{"compound": "an O vacancy in a stack of amorphous HfO2 between TiN(001) electrodes with 5.2 more O per nm²", "system": "5.6 Å from the electrode's outer plane at interface 2, in the amorphous HfO2, at a site bonded to 3 Hf, 8.6×10¹³ per cm²", "method": "DFT-HSE06", "remark": "one site in one model; the defect moves or rebonds away from this site; includes another atom's leaving its site", "charge state of the defect when the electrode sets the Fermi level [e]": 2, "number of electrons transferred from the defect to the electrode (Bader)": 0.65, "closest Hf-Hf approach across the vacancy [Å]": 3.33}